DFT results

Q: What does r2SCAN give for an In atom (bonded to 6 O; to 5 O without the defect; 3.93 Å from the defect) at an O vacancy holding one H (charge -1; as H on metal; the missing O was bonded to 1 In, 1 Ga and 1 Zn; nearest metals Zn at 1.8 Å, In at 1.8 Å, In at 2.8 Å, In at 2.9 Å and Ga at 3.1 Å) in amorphous In-Ga-Zn oxide (In:Ga:Zn = 4:2:3) (remark: such values missed their lab check, which had only other elements; a learned potential made the glass; metals trap two of the electrons, and in HSE06 such forms are almost never as stable as charge +1)?
A: The quadrupole coupling C_Q of ¹¹⁵In is -133 MHz and the field-gradient asymmetry η is 0.45.

Task: estimate the r2SCAN result for an In atom (bonded to 5 O; 3.69 Å from the defect) at an O vacancy (charge 0; the missing O was bonded to 3 In; nearest metals In at 1.7 Å, In at 2.0 Å, In at 2.1 Å, In at 3.7 Å and In at 3.7 Å) in amorphous In-Ga oxide (In:Ga = 3:1) (remark: such values missed their lab check, which had only other elements; a learned potential made the glass; the structure isn't a minimum in HSE06; it may ionize in a larger cell).
Answer: quadrupole coupling C_Q of ¹¹⁵In -257 MHz and field-gradient asymmetry η 0.13

Task: estimate the HSE06 on r2SCAN geometries result for an In atom (bonded to 5 O; 3.31 Å from the defect) at interstitial H (charge -1; as H on metal; nearest metals In at 1.8 Å, In at 2.0 Å, In at 3.0 Å, Ga at 3.0 Å and Zn at 3.2 Å) in In-Ga-Zn oxide (amorphous, 2:1:2 metal atomic ratio) (remark: such values missed their lab check, which had only other elements; a learned potential made the glass; usually not the lowest form at this charge).
Answer: quadrupole coupling C_Q of ¹¹⁵In -188 MHz

Task: estimate the HSE06 on r2SCAN geometries result for an In atom (neighbours O at 2.02, 2.10, 2.16, 2.17 and 2.22 Å; nearest metal Ga at 2.92 Å; 2.42 Å from the defect) at an O vacancy (charge +2; the missing O was bonded to 3 In and 1 Ga; nearest metals Ga at 2.1 Å, In at 2.3 Å, In at 2.4 Å, In at 2.5 Å and Zn at 3.1 Å) in glassy InGaZnO4 (remark: such values missed their lab check, which had only other elements; a learned potential made the glass; includes a lasting rearrangement of the glass; the sign means little, as η is near 1).
Answer: quadrupole coupling C_Q of ¹¹⁵In -191 MHz and field-gradient asymmetry η 0.96

Task: estimate the LAK on r2SCAN geometries result for an In atom (bonded to 6 O at 2.06 to 2.43 Å) (the higher in coupling of 2 such) in In-Ga-Zn oxide (amorphous, 4:1:1 metal atomic ratio) (defect-free, quenched sample 3) (remark: such values missed their lab check, which had only other elements; a learned potential made the glass).
Answer: quadrupole coupling C_Q of ¹¹⁵In 315 MHz

Task: estimate the r2SCAN result for an In atom (bonded to 5 O; 1.80 Å from the defect) at an O vacancy (charge +2; the missing O was bonded to 1 In and 2 Ga; nearest metals In at 1.8 Å, Ga at 1.9 Å, Ga at 2.2 Å, Ga at 3.5 Å and Zn at 3.7 Å) in amorphous In-Ga-Zn oxide (In:Ga:Zn = 1:2:1) (remark: such values missed their lab check, which had only other elements; a learned potential made the glass; includes a lasting rearrangement of the glass).
Answer: quadrupole coupling C_Q of ¹¹⁵In 159 MHz and field-gradient asymmetry η 0.79

Q: What does r2SCAN give for an In atom (neighbours O at 2.06, 2.06, 2.14, 2.15 and 2.18 Å; nearest metal Zn at 3.18 Å; 2.43 Å from the defect) at interstitial H (charge +1; as a hydroxyl; nearest metals Zn at 2.3 Å, In at 2.4 Å, In at 2.5 Å, Zn at 2.6 Å and In at 3.0 Å) in In-Ga-Zn oxide (amorphous, 5:1:6 metal atomic ratio) (remark: such values missed their lab check, which had only other elements; a learned potential made the glass)?
A: The quadrupole coupling C_Q of ¹¹⁵In is 167 MHz and the field-gradient asymmetry η is 0.66.

Q: What does HSE06 on r2SCAN geometries give for an In atom (bonded to 5 O and 1 H; to 6 O without the defect; 1.91 Å from the defect) at an O vacancy holding one H (charge -1; as H on metal; the missing O was bonded to 2 In and 1 Zn; nearest metals In at 1.6 Å, In at 2.1 Å, In at 2.2 Å, Zn at 2.6 Å and Zn at 3.1 Å) in amorphous In-Ga-Zn oxide (In:Ga:Zn = 3:1:1) (remark: such values missed their lab check, which had only other elements; a learned potential made the glass; it may ionize in a larger cell; metals trap two of the electrons, and in HSE06 such forms are almost never as stable as charge +1)?
A: The quadrupole coupling C_Q of ¹¹⁵In is 299 MHz.

Q: What does r2SCAN give for an In atom (bonded to 6 O at 2.10 to 2.61 Å) in In-Ga-Zn oxide (amorphous, 2:1:3 metal atomic ratio) (defect-free, quenched sample 1) (remark: such values missed their lab check, which had only other elements; a learned potential made the glass; the sign means little, as η is near 1)?
A: The quadrupole coupling C_Q of ¹¹⁵In is -147 MHz and the field-gradient asymmetry η is 0.90.

Task: estimate the r2SCAN result for an In atom (bonded to 6 O; 2.77 Å from the defect) at interstitial H (charge -1; as a hydroxyl; nearest metals Zn at 2.4 Å, Zn at 2.5 Å, Zn at 2.6 Å, In at 2.8 Å and Zn at 3.1 Å) in In-Ga-Zn oxide (amorphous, 1:1:2 metal atomic ratio) (remark: such values missed their lab check, which had only other elements; a learned potential made the glass; it may ionize in a larger cell; metals trap two of the electrons, and in HSE06 such forms are almost never as stable as charge +1).
Answer: quadrupole coupling C_Q of ¹¹⁵In 313 MHz and field-gradient asymmetry η 0.50

Q: What does r2SCAN give for an In atom (bonded to 6 O; to 5 O without the defect; 2.66 Å from the defect) at interstitial H (charge -1; as a hydroxyl; nearest metals Ga at 2.4 Å, In at 2.7 Å, In at 2.8 Å, Ga at 3.1 Å and Zn at 3.4 Å) in amorphous In-Ga-Zn oxide (In:Ga:Zn = 1:3:2) (remark: such values missed their lab check, which had only other elements; a learned potential made the glass; metals trap two of the electrons, and in HSE06 such forms are almost never as stable as charge +1)?
A: The quadrupole coupling C_Q of ¹¹⁵In is -121 MHz and the field-gradient asymmetry η is 0.71.

Task: estimate the LAK on r2SCAN geometries result for an In atom (bonded to 6 O; 3.82 Å from the defect) at an O vacancy holding one H (charge +1; as H on metal; the missing O was bonded to 3 In and 1 Ga; nearest metals In at 2.0 Å, Ga at 2.0 Å, In at 2.7 Å, In at 3.3 Å and Ga at 3.6 Å) in In-Ga-Zn oxide (amorphous, 2:1:1 metal atomic ratio) (remark: such values missed their lab check, which had only other elements; a learned potential made the glass).
Answer: quadrupole coupling C_Q of ¹¹⁵In -197 MHz

Q: What does r2SCAN give for an In atom (bonded to 6 O; 3.46 Å from the defect) at interstitial H (charge +1; as a hydroxyl; nearest metals Ga at 2.6 Å, In at 2.6 Å, Ga at 2.7 Å, In at 2.8 Å and In at 3.0 Å) in In-Ga-Zn oxide (amorphous, 2:3:1 metal atomic ratio) (remark: such values missed their lab check, which had only other elements; a learned potential made the glass; the sign means little, as η is near 1)?
A: The quadrupole coupling C_Q of ¹¹⁵In is -209 MHz and the field-gradient asymmetry η is 0.95.

Task: estimate the r2SCAN result for an In atom (bonded to 5 O; 2.83 Å from the defect) at an O vacancy holding one H (charge -1; as H on metal; the missing O was bonded to 2 In and 1 Ga; nearest metals Ga at 2.0 Å, In at 2.7 Å, In at 3.0 Å, In at 3.1 Å and In at 3.4 Å) in In-Ga-Zn oxide (amorphous, 10:1:1 metal atomic ratio) (remark: such values missed their lab check, which had only other elements; a learned potential made the glass; it may ionize in a larger cell; metals trap two of the electrons, and in HSE06 such forms are almost never as stable as charge +1; includes a lasting rearrangement of the glass).
Answer: quadrupole coupling C_Q of ¹¹⁵In -183 MHz and field-gradient asymmetry η 0.80

Task: estimate the LAK on r2SCAN geometries result for an In atom (bonded to 6 O; 2.90 Å from the defect) (the higher in coupling of 2 such) at interstitial H (charge -1; as a hydroxyl; nearest metals In at 2.9 Å, In at 2.9 Å, In at 2.9 Å, In at 3.0 Å and In at 3.0 Å) in glassy In2O3 (remark: such values missed their lab check, which had only other elements; a learned potential made the glass; it may ionize in a larger cell; metals trap two of the electrons, and in HSE06 such forms are almost never as stable as charge +1; includes a lasting rearrangement of the glass; the sign means little, as η is near 1).
Answer: quadrupole coupling C_Q of ¹¹⁵In 220 MHz

Q: What does HSE06 on r2SCAN geometries give for an In atom (bonded to 4 O and 1 H; to 5 O without the defect; 1.83 Å from the defect) at an O vacancy holding two H (charge 0; as two H on metals; the missing O was bonded to 1 In, 1 Ga and 1 Zn; nearest metals Ga at 2.2 Å, Zn at 2.2 Å, In at 2.3 Å, Zn at 3.3 Å and Zn at 3.5 Å) in In-Ga-Zn oxide (amorphous, 1:3:6 metal atomic ratio) (remark: such values missed their lab check, which had only other elements; a learned potential made the glass)?
A: The quadrupole coupling C_Q of ¹¹⁵In is 236 MHz.